DFT results

Se(SiMe3)2 adsorbed on α-cristobalite SiO2(101) with 4.9 single silanols per nm², intact molecule, surface coverage 0.61 nm^-2 by RPBE-D3//r²SCAN+rVV10 (remark: the same calculation in r2SCAN+rVV10 missed its lab check) => binding energy to the surface (negative if bound) -0.81 eV